Calculated properties

| formula | case | theory | remark | result |
|---|---|---|---|---|
| single NO molecule on freestanding ML h-BN with one O-substituted nanopore (central N + 3 nearest neighbors removed, 6 edge atoms replaced) | - | RPBE-D3(0) on r2SCAN+rVV10 geometries | r2SCAN+rVV10 missed its lab check on the few such cases measured | adsorption energy (in its physisorption well on the way in, negative if bound) -0.148 eV; adsorption energy (in its physisorption well on the way out, negative if bound) -0.065 eV |
| clean InP(001)-2×4 with mixed dimers | reaction As2(g) → As2* (adsorption of a growth species), 2.77 nm² cell | RPBE//r2SCAN+rVV10 | not checked against measurements; a bond of the slab itself opens | E_ads (negative for exothermic adsorption) -1.96 eV |
| dimethylaluminum chloride, Me2AlCl, on Si(111) with a single F atop each top-layer Si | coverage 0.87 per nm², intact | ωB97M-V//r2SCAN+rVV10 | not checked against measurements; an idealized termination; at best metastable, as a reacted form is lower in r2SCAN+rVV10 | adsorption energy referenced to half a gas-phase [AlMe2Cl]2 molecule 0.18 eV |
| HF/graphene (one molecule, free-standing sheet, one C6 ring missing, 6 rim C replaced by N) | - | rev-vdW-DF2 on r2SCAN+rVV10 geometries | r2SCAN+rVV10 missed its lab check on the few such cases measured | physical adsorption energy (negative = energetically favorable) -0.530 eV |